Simulation summary

compound & space group & case & method & remark & result \\
\hline
Mo7 W5 & P2/m, no. 10 & - & MS2 & doubtful & N(E) within ~0.4 eV of E$_{F}$ 0.526 states/eV per atom \\
Ga2 Gd1 La1 Ni4 & P$\bar{6}$m2, no. 187 & at 4 GPa & HSE06 & - & N(E) within ~0.2 eV of E$_{F}$ 0.457 states/eV per atom; near-E$_{F}$ spin polarization -1.28 %; largest on-site spin moment 7.072 Bohr magnetons \\
Ir2 La1 Zn2 & I4/mmm, no. 139 & - & MACE-MPA-0 (machine-learned potential) & - & minimum optical phonon frequency ω$_{min}$ at the Γ point (imaginary modes negative) 46.10 cm^-1 \\
Ba1 Co1 P2 V1 & I$\bar{4}$m2, no. 119 & with the lattice vectors of SrVCoP$_{2}$ & MS-B86bl & - & N(E) within ~0.2 eV of E$_{F}$ 0.679 states/eV per atom; near-E$_{F}$ spin polarization -10.31 %; largest on-site spin moment 1.166 Bohr magnetons \\